Computed values

[r2SCAN] BaZr4N6 [P2/c]: net moment = 0.00 μB/atom
[r2SCAN] Hf5TiC6 [P-3m1]: net moment = 0.00 μB/atom
[r²SCAN+D4] BiO₂H₂F [Pmmn]: net moment = 0.00 μB/atom
[r2SCAN] VZr₂CrN₄ [Imma]: net moment = 0.26 μB/atom
[r2SCAN] Ga₂IrCa₆ [P6̄2m]: net moment = 0.00 μB/atom
[HSEsol] ZrGaLaSrO₆ [P2₁]: net moment = 0.00 μB/atom
[r2SCAN] Mg4Zn3O7 [C2/m]: net moment = 0.00 μB/atom
[r2SCAN] Zn₂SbBr₂ [P2₁]: net moment = 0.00 μB/atom